First-principles data

Within r2SCAN, Hf₂Mo₂C₃ (C2/m) is found to have a near-Fermi-level density of states (DOS, window half-width ≈ 0.2 eV) of 0.400 states/eV per atom.
Within LDA, MgSc2Se (R-3m) is found to have a near-Fermi-level density of states (DOS, window half-width ≈ 0.2 eV) of 0.773 states/eV per atom and an average Fermi velocity of 2.718 10⁵ m/s.
The (100) facet of YPd₂Zn₄ (P4₂/mnm) (7.3 Å thick film) was studied in r2SCAN (remark: doubtful), where its near-Fermi-level density of states (DOS, window half-width ≈ 0.2 eV) equals 0.555 states/eV per atom.
Within SG4, a film with its surfaces parallel to the (010) planes of Nb₃Ru (slab thickness ca. 9 Å, Miller indices {110} in the underlying cubic lattice, V substitution at the outermost Nb positions) (remark: doubtful) is found to have a near-Fermi-level density of states (DOS, window half-width ≈ 0.2 eV) of 1.121 states/eV per atom.
A (100) film of LaPdAuGe2 (about 9 Å thick (on the ordered crystal's own axes), with Ag for the outermost Au) was studied in r2SCAN, where its near-Fermi-level density of states (DOS, window half-width ≈ 0.2 eV) equals 0.546 states/eV per atom.
Within HSE06, the (010) surface of Ti3Se (Cmcm) (9.4 Å film) is found to have a near-Fermi-level density of states (DOS, window half-width ≈ 0.2 eV) of 0.692 states/eV per atom.
The (311) surface of alpha′-Ag3In (Pm-3m) (7.5 Å film) was studied in rMS-RPBEl (remark: doubtful), where its near-Fermi-level density of states (DOS, window half-width ≈ 0.2 eV) equals 0.370 states/eV per atom.
Within PBEsol, the (001) facet of CaGa₂Al (Pnma) (5.6 Å thick film) is found to have a near-Fermi-level density of states (DOS, window half-width ≈ 0.2 eV) of 0.396 states/eV per atom.